Al on Ga's site next to Li on Zn's site in InGaZnO4 (P2/m) (with its cations ordered, net spin 2 μB at charge +1 and 1 μB at charge 0) was studied in HISS (remark: the pair isn't bound at some charges; such values missed their lab check), where its luminescence band width at 0 K for capture of an electron by the defect with charge +1 equals 0.56 eV.

Within HSE06 on r²SCAN geometries, the nearest metal to an H on metal at an O vacancy holding one H (charge -1; with two electrons trapped on metals) in amorphous mixed oxide of indium, gallium and zinc in the atomic proportions 3:2:1 (remark: such values missed their lab check; a learned potential made the glass; most sites may ionize in a larger cell; some sites include a lasting rearrangement of the glass; most sites are probably less stable than at charge +1) is found to have a max abs(C_Q) of ⁷¹Ga for 15 sites with Ga as that atom of 38.5 MHz, a 1σ spread of the ⁷¹Ga NQCC (C_Q, absolute value) across 15 Ga-occupied sites of 7.6 MHz, a mean abs. C_Q(⁷¹Ga), 7 GaO_3H_1 sites of 23.4 MHz and a mean abs. C_Q(⁷¹Ga), 8 GaO_4H_1 sites of 21.4 MHz.

Hf on Ti's site in amorphous Ti38B25N37 (mean over sites) was studied in PBEsol on r²SCAN geometries (remark: not checked against measurements; a learned potential made the glass; sites were chosen for an easy hop of the host's atom), where its binding energy with an adjacent titanium vacancy, positive when binding is favorable equals 0.35 eV, its ΔE‡ for the hop into a neighboring Ti vacancy equals 1.11 eV and its ΔE$_a$ vs Ti self-diffusion, vacancy hop (barrier difference − binding) equals -0.49 eV.

the gas-phase ion-pair formation e⁻ + RhCp(OH2) → RhCp⁻ + H2O⁺ + e⁻ was studied in CCSD(T)//ωB97X-D3(BJ) (remark: not checked against measurements), where its 0 K thermochemical limit for the reaction equals 12.42 eV.

Interstitial W in alpha-Al$_2$O$_3$ (#167) (total magnetic moment 1 μB for q = +1 and 0 μB for q = 0) was studied in r²SCAN, where its ΔQ in the one-dimensional configuration coordinate diagram (+1/0) equals 1.01 amu^½ Å and its ΔR$_{max}$ between charge states +1 and 0 equals 0.06 Å.

Within r²SCAN with a full core hole, an O atom (of a hydroxyl; neighbours Ga at 1.92 Å (which has 4 O), Zn at 2.01 Å (4 O), Zn at 2.18 Å (4 O); H at 0.985 Å; 0.98 Å from the defect) at interstitial H (charge +1; as a hydroxyl; nearest metals Ga at 2.4 Å, Zn at 2.5 Å, Ga at 2.7 Å, Ga at 2.8 Å and Zn at 2.8 Å) in amorphous Ga-Zn-O with Ga:Zn = 2:1 (remark: such values missed their lab check; a learned potential made the glass) is found to have an O K-edge onset energy relative to that of the same atom in the defect-free cell of 2.47 eV and a shift in the center of gravity of the O K-edge absorption relative to the same atom without the defect of 0.92 eV.

Within r²SCAN on r²SCAN+rVV10 geometries, a C atom (in a molecule with no bond to the surface; bonded to 2 H and 2 C; one of 4 alike) of intact adsorbed HexSH on Si(100)-(2×1) with one OH and one H coadsorbed on each dimer in a non-alternating arrangement along the row (surface coverage 0.85 nm⁻²) (remark: the surface is metastable, as it has a lower form) is found to have a ground-state Bader charge of C of 0.05 e, a q$_{Bader}$(C) with the core hole (hole charge included) of -1.05 e, a change in adsorbate Bader electron population from the ground state to the core-hole state (overestimates electron transfer) of 0.06 and a CLS_max − CLS_min for C 1s over like atoms (initial state) of 0.24 eV.

Within r²SCAN on HSE06 geometries, W on Al's site in wurtzite AlN (P63mc) (charge -1, spin 2, about Cs symmetry, nucleus: N with 3 Al at 1.83 to 1.86 Å and 1 W at 2.16 Å, 2.16 Å from the atom with the most spin, mean of 2 alike) (remark: sensitive to the k-mesh) is found to have a N↑ − N↓ in the atom's Voronoi cell of 0.165 electrons.

A freestanding 1.17-nm-diameter nanowire oriented along the [100] direction of Al2 Au1 (#225) (36 atoms per unit cell, composition Al$_{24}$Au$_{12}$) was studied in r²SCAN (remark: partly reconstructed from the ideal cut), where its average relaxation-induced bond strain with respect to the ideal as-cut geometry equals -0.2 % and its maximum internuclear distance across the wire equals 11.2 Å.

Within r²SCAN, a complex of interstitial H and a vacant C site in 4H-SiC (quasi-cubic (k) C site, total magnetic moment 1 μB for q = +2 and 0 μB for q = +1, metastable configuration for q = +2) (remark: one charge is never the lowest (negative U); such values missed their lab check) is found to have a Franck–Condon shift d$_{FC}$ in charge state +2, from the geometry of charge state +1 of 0.73 eV, a Huang–Rhys factor in charge state +2, starting from the geometry of charge state +1 of 17, an effective phonon energy ħΩ in charge state +2, along the +2/+1 configuration coordinate of 40 meV, a Franck–Condon shift d$_{FC}$ in charge state +1, from the geometry of charge state +2 of 0.77 eV, a Huang–Rhys factor in charge state +1, starting from the geometry of charge state +2 of 16 and an effective phonon energy ħΩ in charge state +1, along the +2/+1 configuration coordinate of 44 meV.

Within PBE0-D3(BJ)/SMD//B3LYP-D4, acidic In–N hydrolysis (cluster: InF$_2$(H$_2$O)-NHIn(OH)$_2$(H$_2$O), model for: InN, etchant: aq. H$_3$O⁺) (3 extra explicit H2O, [etchant] = 1 M, hydrolysis pathway) (remark: this method missed its lab check; includes the metal's uptake of water; the metal may hold too few waters; forms with a further bridge, which can be much lower, were left out) is found to have a ΔG(separated reactants → reactant complex) at 25 °C of -64.4 kJ mol⁻¹, a transition-state Gibbs energy measured from the separated reactants, for breaking of the In-N bond and transfer of H, 25 °C of 14.2 kJ mol⁻¹ and a relative free energy of the product complex (PC) at 25 °C, with the sum of the isolated reactants set to zero of -62.9 kJ mol⁻¹.

The band of the O-H stretch of OH bonded to Mo (one mode per cell) at the reacting site after the step O-MoCl3(OH)* + H2O → O-MoCl2(OH)2* + HCl (earlier: MoCl5 binds at O-H and loses Cl as HCl, then H2O replaces the grafted group's Cl with OH, releasing HCl) on OH-terminated α-cristobalite SiO$_2$(101) with 4.9 single Si-OH groups per nm² (1.6 nm² surface cell) was studied in rev-vdW-DF2 (remark: such values missed their lab check in r2SCAN+rVV10; the product may have lower forms), where its harmonic vibrational frequency equals 3565 cm^-1.

Within r²SCAN, an O atom (bonded to 1 In and 2 Ga; 3.30 Å from the defect) at interstitial H (charge -1; as H on metal; nearest metals In at 1.7 Å, Ga at 2.3 Å, Ga at 2.7 Å, Ga at 2.9 Å and Ga at 3.0 Å) in amorphous In-Ga-O with In:Ga = 1:5 (remark: such values missed their lab check; a learned potential made the glass; usually not the lowest form at this charge; includes a lasting rearrangement of the glass) is found to have an electric quadrupole coupling constant C_Q of the O-17 nucleus of 5.70 MHz and a η (EFG) of 0.56.

A surface C atom (bonded to 3 C, and to Hf of the adsorbate; 0.2 Å above the adsorbate-free surface's top heavy atom) beside intact adsorbed HfCl4 on bare diamond(100), with symmetric dimers (2×1) (coverage 0.99 per nm²) was studied in r²SCAN ΔSCF on r²SCAN+rVV10 geometries (remark: its lab check passed, but had no case like this; a lower magnetic state wasn't used), where its C 1s BE (vs. E$_{vac}$ of the adsorbate-free surface, one-point calibration to experiment) equals 289.47 eV, its binding energy offset of the carbon 1s photoemission peak from the substrate's own peak equals -1.48 eV, its C 1s initial-state shift vs. the substrate line equals -1.24 eV and its C 1s final-state shift vs. the substrate line equals -0.24 eV.

Within PBEsol on rescaled r²SCAN geometries, cleavage fracture on a (0001) plane decorated with Os_Ru substitutional defects in Ru (#194) (Γ_Os = 3.95 nm⁻² (1 per 4 primitive 2D cells), cell charge q = 0, cleaved between atomic planes spaced by 2.13 Å) (remark: the same calculation in r2SCAN missed its lab check) is found to have a change in relaxed work of separation per Os atom (bulk-to-surface segregation energy, negative if embrittling) of 0.12 eV and a change in relaxed work of separation ΔW$_{sep}$/W$_{sep}$,0 relative to the pure crystal of 1.3 %.

A Zn atom (bonded to 4 O; 3.27 Å from the defect) at interstitial H (charge -1; as H on metal; nearest metals Ga at 1.6 Å, Ga at 2.4 Å, Zn at 3.0 Å, Zn at 3.2 Å and Zn at 3.3 Å) in amorphous Ga-Zn oxide (Ga:Zn = 1:2) was studied in LAK on r²SCAN geometries (remark: such values missed their lab check; a learned potential made the glass; usually not the lowest form at this charge; includes a lasting rearrangement of the glass; the sign means little, as η is near 1), where its nuclear quadrupole coupling constant C_Q of ⁶⁷Zn equals -18.2 MHz.

the reaction MoO2(acac)2* → MoO2(acac)* + acac* on Mo(110) precovered with 9.1 O per nm² (1.75 nm² cell, acac: acetylacetonate) was studied in optB88-vdW//rev-vdW-DF2 (remark: the same calculation in rev-vdW-DF2 missed its lab check on clean surfaces' barriers; the barrier may be too high, as the path starts above the reactants' lowest state; DFT didn't follow the whole path), where its barrier height from the adsorbed reactant to the transition state equals 0.99 eV, its apparent activation barrier, referenced to the gas-phase reactant equals -4.06 eV and its difference in gas-referenced transition-state energy between the covered and clean surfaces (covered − clean) equals 1.85 eV.

the second transition state in the aqueous cleavage of the Si-H bond of SiH2(OH)-H by OH⁻ (3 further explicit waters, etchant at 1 mol/L, associative path; at this point: Si-H breaks) was studied in ωB97M-V/SMD//B3LYP-D4, where its Si-H WBO (bond to leaving group) equals 0.23, its IAO net charge q(Si) of the central atom equals 1.28 e and its partial charge on the leaving hydrogen from intrinsic atomic orbital analysis equals -0.49 e.

Within r²SCAN+rVV10, Ce-doped polar orthorhombic ZrO$_2$ (Pca2₁) with Ce on 12.5% of cation sites ((001) film, -2% biaxial strain, Zr$_{28}$Ce$_4$O$_{64}$ SQS cell, homogeneous polarization switching via the tetragonal phase) (remark: this method missed its lab check; real films switch at far lower fields) is found to have an ideal coercive field from the steepest point of the switching energy profile, forward of 7.4 MV/cm and a backward intrinsic coercive field (maximum-slope estimate from the switching path) of 7.0 MV/cm.

Within HSE, a Si dangling bond (backed by two Si and one Ge, a model of the Pb1 centre) with P in place of the Si near the interface of SiO$_2$/Si$_{0.75}$Ge$_{0.25}$(001) strained to Si (located in Si$_{0.75}$Ge$_{0.25}$, interface 1 at a distance of 1.0 Å) (remark: one site in one model; not checked against measurements) is found to have a passivation reaction energy (negative if exothermic) exchanging atoms with black P and Si (Fermi level at mid-gap of Si0.75Ge0.25) of -1.51 eV.

Si-O bond breaking by aqueous F⁻ etchant in the SiF$_3$-OZr(OH)$_3$ cluster model of Zr silicate (with 3 extra explicit water molecules and 1 M etchant, via an associative route) was studied in LC-ωPBE-D3(BJ)/SMD//B3LYP-D4 (remark: this method missed its lab check; the metal has fewer neighbors than in many solids, so may react far more easily than its film; the metal may hold too few waters; forms with a further bridge, which can be much lower, were left out), where its overall free-energy barrier ΔG‡ (25 °C, largest climb from the reactants or any earlier minimum) equals 44.3 kJ mol⁻¹ and its log10 k (Eyring, per bond, k in s⁻¹, 25 °C, 1 M etchant) equals 5.0.

An In atom (bonded to 6 O; 3.74 Å from the defect) at an O vacancy (charge +2; the missing O was bonded to 4 In; nearest metals In at 2.1 Å, In at 2.2 Å, In at 2.4 Å, In at 2.7 Å and In at 3.2 Å) in amorphous In-Ga-O with In:Ga = 2:1 was studied in LAK on r²SCAN geometries (remark: such values missed their lab check, which had only other elements; a learned potential made the glass), where its ¹¹⁵In NMR quadrupolar coupling parameter C_Q equals 277 MHz.

A complex of a substitutional N impurity at the O site and a substitutional Al impurity at the Y site in bixbyite Y$_2$O$_3$ (charge -1, C1 symmetry, local vibrational mode: the only one found about its light atoms) was studied in RPBE at r²SCAN's lattice (remark: its lab check passed, but had no case like this; may lie within the host's longitudinal optical band), where its harmonic frequency equals 641 cm^-1.

Ta((CH3)3CN) adsorbed on Al-terminated Al3Ta(110) precovered with 17.2 Al per nm² (supercell area of 1.4 nm²) was studied in rev-vdW-DF2 (remark: the surface itself rearranges; the layer rearranges into a higher form than its reference, and a lower one may exist; an adsorbed state may be short-lived), where its smallest bond length between Ta of the adsorbate and Al of the surface equals 2.59 Å, its smallest bond length between N of the adsorbate and Al of the surface equals 1.94 Å, its adsorbate C–C bond length equals 1.53 Å, its intra-adsorbate Ta–C bond length equals 2.79 Å, its intra-adsorbate Ta–N bond length equals 2.15 Å and its intra-adsorbate C–N bond length equals 1.50 Å.

the surface reaction RhF$_6$(ads) → RhF$_5$(ads) + F(ads) on Al/Rh-terminated RhAl(110) with 15.8 Rh adatoms per nm² (supercell area of 1.01 nm²) was studied in harmonic transition-state theory on rev-vdW-DF2 (remark: this method missed its lab check on clean surfaces' barriers; the surface itself rearranges; may be too fast, as any rise to the separated fragments isn't counted), where its log10 of the reactive sticking coefficient at 300 °C equals 0.0.

Within HSE06 ΔSCF, a Zr atom (bonded to 6 O at 2.06 to 2.21 Å and 1 F at 2.07 Å; bonded to the added F; 1.6 Å into the orthorhombic Hf0.5Zr0.5O2 from the interface) at an O vacancy with added F (charge +1; 0.7 Å into the orthorhombic Hf0.5Zr0.5O2 from the interface) in a stack of orthorhombic Hf$_{0.5}$Zr$_{0.5}$O$_2$(100)/amorphous SiO$_2$ stack (remark: atoms' shifts narrowly missed their lab check; one small model of the interface; the alloy is an ordered stand-in) is found to have a Zr 3d core-level binding-energy shift relative to the mean line inside the defect-free orthorhombic Hf$_{0.5}$Zr$_{0.5}$O$_2$ of 0.48 eV.

Within harmonic transition-state theory on rev-vdW-DF2, the reaction CH3C(C)C(CH)CH3* → CH3C(C)C(C)CH3* + H* on Al/Ru-terminated RuAl(110) (remark: this method missed its lab check on barriers) is found to have a lg(k$_{fwd}$/s⁻¹) at 200 °C of 12.3, a lg(k$_{fwd}$/s⁻¹) at 300 °C of 12.5, a lg(k$_{fwd}$/s⁻¹) at 400 °C of 12.7 and a log10(k$_{rev}$/s⁻¹) at 300 °C, per site at unit coverages of 8.8.

the reaction Ti(cyclo[CCHCHCHCH])(Cp)* → Ti(Cp)* + cyclo[CCHCHCHCH]* on Si/Ti-terminated Ti5Si3(0001) was studied in r²SCAN+rVV10//rev-vdW-DF2 (remark: the same calculation in rev-vdW-DF2 missed its lab check; run without spin, with rev-vdW-DF2's change with spin added; the program warned about an electronic state; an adsorbate's ring lies on the surface, and has nearly left its metal; the path may rise further; only an estimate, as no saddle converged), where its barrier height from the adsorbed reactant to the transition state equals 0.66 eV.

Within r²SCAN, an O atom (bonded to 3 In and 1 Zn; 2.58 Å from the defect) at interstitial H (charge +1; as a hydroxyl; nearest metals In at 2.4 Å, In at 2.6 Å, Zn at 2.8 Å, In at 2.8 Å and In at 2.8 Å) in amorphous In-Zn oxide (In:Zn = 5:1) (remark: not checked against measurements; a learned potential made the glass; without the cell's charged background, about 0.2 eV higher per unit of positive charge; with the core hole its sign may differ) is found to have an initial-state ΔBE(O 1s) vs. the O mean in the defect-free film of 0.39 eV and an O 1s binding energy shift in the initial-state approximation, relative to the same atom without the defect of 0.23 eV.

A Ga atom (bonded to 6 O; 3.93 Å from the defect) at an O vacancy (charge 0; the missing O was bonded to 3 Ga; nearest metals Ga at 1.6 Å, Ga at 1.8 Å, Ga at 2.1 Å, Ga at 3.1 Å and Ga at 3.3 Å) in am-Ga$_2$O$_3$ was studied in HSE06 on r²SCAN geometries (remark: such values missed their lab check; a learned potential made the glass), where its ⁷¹Ga quadrupolar coupling constant C_Q equals 11.7 MHz.

Within HSE, a complex of an O antisite on the N site and a N antisite on the O site in N2 O1 Si2 (#36) (global-minimum configuration found for each charge state) (remark: not checked against measurements) is found to have an Ω$_{rel}$ for q = -2 with E$_F$ at the valence-band maximum of 1.1 Å3, a relaxation volume (charge state -2, electron reservoir at the CBM) of -17.4 Å3, a dE_f/dε_∥ ((001) biaxial strain, tension positive, charge state -2, E$_F$ = E$_{VBM}$) of 64 meV/% and a formation energy change per unit tensile strain under [100] uniaxial stress, q = -2, E$_F$ at the valence band maximum of 49 meV/%.

vacancy-compensated Be-doped Pca2₁ HfO$_2$, Be on 3.12% of cation sites and vacancies on 1.56% of O sites ((111) film, -2% biaxial strain, Hf$_{31}$BeO$_{63}$ SQS cell, homogeneous polarization switching with polar and spacer layers interchanged) was studied in r²SCAN+rVV10 (remark: not checked against measurements), where its polarization reversal barrier equals 54.9 meV per formula unit, its total energy change on polarization reversal with the dopant configuration frozen equals -3.3 meV per formula unit, its spontaneous polarisation along c, taken as half the switched charge equals 51.7 μC/cm2 and its out-of-plane P$_s$ equals 31.0 μC/cm2.